Calculated properties

At the r²SCAN+SOC level, a neutral germanium vacancy (VGe) (next to 5 Ge, 3 Mo and 2 Ti) in MoTiGe4 (C2/m) (36-atom cell) shows a near-Fermi-level density of states (DOS, window half-width ≈ 0.4 eV) of 0.460 states/eV per atom.
According to DFT (r2SCAN), the (11-20) facet of Al2Mo4WTa (R-3m) (11.1 Å film) has a surface energy σ of 2.44 J/m².
At the hybrid DFT (HSE06) level, the (001) surface of PdTeI (P42/mmc) (8.4 Å film) shows a workfunction of 4.83 eV.
According to DFT (r2SCAN), Lu4Te3S4 (C2/m) has a V/N of 26.3 Å³ per atom.
According to DFT (r2SCAN), bismuth-site antimony (SbBi) in BiAuNa2 (Cmcm) (1 in 8) has a cell length a of 9.391 Å, a unit cell dimension b of 7.651 Å, a c of 5.904 Å, a mean distance between the dopant and its 2 nearest neighbours of 2.677 Å and a relative change in volume per atom of -0.487 %.
At the DFT (r2SCAN) level, Cl substituting for S (site 1 of 3) in Ba2CdS3 (Pnma) (1 in 24) shows a cell length a of 8.966 Å, a unit cell dimension b of 4.410 Å, a c of 17.37 Å, a mean distance between the dopant and its 2 nearest neighbours of 2.758 Å and a relative change in volume per atom of 0.702 %.
At the DFT (r2SCAN) level, the (001) facet of Pt2YGe (Pnma) (8.3 Å film) (remark: doubtful) shows a near-Fermi-level density of states (DOS, window half-width ≈ 0.2 eV) of 0.375 states/eV per atom.
According to WC, the (100) facet of Zn3Sb2 (P-1) (8.4 Å film) has a conduction band minimum below the vacuum level of 3.73 eV.
According to MACE-MPA-0 (machine-learned potential), the (110) facet of CrNb3 (Fm-3m) (9.0 Å film) has a surface energy σ of 2.12 J/m².
At the DFT-PBEsol level, nickel-site silver (AgNi) in Al2NiSr (R3m) (7.69% Ag) shows a near-Fermi-level density of states (DOS, window half-width ≈ 0.4 eV) of 0.575 states/eV per atom.
At the DFT-PBEsol level, HfTi3CrN4 (Cm) shows a ΔH_f of -1.57 eV atom⁻¹.
According to DFT (LDA), a neutral phosphorus vacancy (VP) in Al3InN3P (Pm) (32-atom cell, from the pure elements) (remark: doubtful: it includes the strain energy of another functional's geometry) has an E_f of 2.74 eV.